Crystal & Case & Theory & Remark & Standard reduction potential vs SHE [V] \\
\hline
cathodic half-reaction [Cu(C$_{6}$H$_{5}$O$_{3}$)(H$_{2}$O)$_{4}$]⁺ + e⁻ → [Cu(C$_{6}$H$_{5}$O$_{3}$)(H$_{2}$O)] + 3 H$_{2}$O in aqueous medium & ligand, in any protonation state: maltolate & LC-ωPBE-D3(BJ)/SMD//B3LYP-D4 with no outer waters and a literature proton hydration energy & the same calculation in ωB97M-V/SMD missed its lab check; the method's mean absolute error on like measurements is 0.44 V & 0.37 \\
reduction of [TiOF(OH)$_{3}$]²⁻ by e⁻ and H⁺ to [TiF(OH)$_{4}$]²⁻ in water & - & PBE0-D3(BJ)/SMD//B3LYP-D4 with no outer waters & the same calculation in ωB97M-V/SMD missed its lab check; the method's mean absolute error on like measurements is 0.38 V & -0.77 \\